Relaxed structures from a DFT study of Cl2 adsorbed on bare Si0.5Ge0.5(100), with buckled dimers (p(2×2))

They can include metastable forms and reference structures, such as a clean host or a free molecule. Learned potentials proposed many of the starting structures, and made any amorphous part.

A slab (Cl2Ge28H16Si28), relaxed in r2SCAN+rVV10 with the first 32 atoms held:
74
Lattice="11.0667 0 0 0 11.0667 0 0 0 27" pbc="T T F"
H 3.598 0.842 5.015
H 9.121 0.841 5.006
H 4.704 1.916 5.021
H 10.257 1.954 5.036
H 0.807 3.582 5.037
H 6.372 3.599 5.017
H 1.93 4.685 5.029
H 7.483 4.721 5.046
H 9.133 6.326 5.044
H 3.584 6.371 5
H 4.724 7.489 5.036
H 10.237 7.505 5.044
H 0.831 9.102 5.049
H 6.342 9.119 5.042
H 1.928 10.234 5.017
H 7.467 10.225 5.018
Ge 2.767 0 5.959
Ge 8.3 0 5.959
Si 0 2.767 5.959
Ge 5.533 2.767 5.959
Ge 2.767 5.533 5.959
Si 8.3 5.533 5.959
Si 0 8.3 5.959
Si 5.533 8.3 5.959
Si 1.383 1.383 7.343
Ge 6.917 1.383 7.343
Si 4.15 4.15 7.343
Ge 9.683 4.15 7.343
Si 1.383 6.917 7.343
Si 6.917 6.917 7.343
Ge 4.15 9.683 7.343
Ge 9.683 9.683 7.343
Si 2.709 2.826 8.676
Si 0.05 5.516 8.7
Ge 5.545 5.518 8.724
Ge 2.764 8.262 8.741
Si 8.246 8.317 8.683
Si 5.535 11.065 8.723
Ge 0.007 0.035 8.76
Ge 8.347 2.723 8.785
Ge 4.096 1.413 9.996
Ge 9.656 6.913 9.964
Si 1.354 4.137 10.149
Si 6.96 4.148 10.061
Si 1.415 9.694 10.053
Si 9.736 1.387 10.229
Ge 4.17 6.893 10.221
Ge 6.89 9.675 10.168
Si 8.324 5.521 11.348
Ge 5.553 2.779 11.415
Ge 0.018 8.295 11.36
Si 2.77 11.055 11.38
Ge 8.33 0.001 11.625
Si 0.033 2.757 11.592
Ge 2.724 5.497 11.634
Si 5.519 8.309 11.627
Si 6.956 6.814 12.801
Si 1.504 1.355 12.868
Ge 9.592 4.173 12.885
Si 9.739 9.6 12.905
Si 4.032 9.701 12.874
Ge 6.958 1.493 13.033
Ge 1.374 7.06 12.974
Ge 4.069 3.991 13.051
Si 0.743 10.366 13.634
Si 4.838 0.665 13.659
Si 6.207 4.765 13.675
Si 10.612 5.984 14.081
Ge 8.834 7.684 14.059
Ge 3.134 2.2 14.543
Ge 2.392 8.793 14.502
Ge 7.921 3.248 14.557
Cl 11.03 5.486 16.044
Cl 8.22 8.236 16.078

A slab (Cl2Ge28H16Si28), relaxed in r2SCAN+rVV10 with the first 32 atoms held:
74
Lattice="11.0667 0 0 0 11.0667 0 0 0 27" pbc="T T F"
H 3.598 0.842 5.015
H 9.121 0.841 5.006
H 4.704 1.916 5.021
H 10.257 1.954 5.036
H 0.807 3.582 5.037
H 6.372 3.599 5.017
H 1.93 4.685 5.029
H 7.483 4.721 5.046
H 9.133 6.326 5.044
H 3.584 6.371 5
H 4.724 7.489 5.036
H 10.237 7.505 5.044
H 0.831 9.102 5.049
H 6.342 9.119 5.042
H 1.928 10.234 5.017
H 7.467 10.225 5.018
Ge 2.767 0 5.959
Ge 8.3 0 5.959
Si 0 2.767 5.959
Ge 5.533 2.767 5.959
Ge 2.767 5.533 5.959
Si 8.3 5.533 5.959
Si 0 8.3 5.959
Si 5.533 8.3 5.959
Si 1.383 1.383 7.343
Ge 6.917 1.383 7.343
Si 4.15 4.15 7.343
Ge 9.683 4.15 7.343
Si 1.383 6.917 7.343
Si 6.917 6.917 7.343
Ge 4.15 9.683 7.343
Ge 9.683 9.683 7.343
Si 2.713 2.825 8.673
Si 0.037 5.524 8.705
Ge 5.539 5.526 8.722
Ge 2.769 8.258 8.744
Si 8.245 8.309 8.681
Si 5.544 11.064 8.718
Ge 0.015 0.035 8.765
Ge 8.347 2.719 8.787
Ge 4.109 1.416 9.993
Si 6.984 4.184 10.046
Ge 9.668 6.943 9.991
Si 1.346 4.133 10.129
Si 1.436 9.701 10.055
Si 9.725 1.373 10.236
Ge 4.164 6.888 10.235
Ge 6.882 9.66 10.153
Si 2.792 0.002 11.391
Ge 5.574 2.822 11.382
Si 8.309 5.553 11.374
Ge 0.034 8.333 11.392
Si 0.048 2.739 11.575
Ge 2.676 5.501 11.626
Si 5.53 8.298 11.633
Ge 8.373 10.978 11.613
Si 1.465 1.299 12.86
Ge 6.856 1.335 12.912
Ge 9.707 4.255 12.853
Si 7.029 6.908 12.858
Si 3.998 9.631 12.89
Ge 3.994 3.95 13.005
Ge 1.307 7.023 12.983
Si 9.634 9.452 12.996
Si 6.026 4.957 13.606
Si 0.632 10.307 13.6
Si 4.733 0.604 13.657
Ge 7.771 3.3 14.027
Si 10.489 6.115 14.155
Ge 3.08 2.18 14.543
Ge 8.652 7.795 14.532
Ge 2.321 8.767 14.483
Cl 0.086 5.435 16.008
Cl 8.053 3.018 16.168
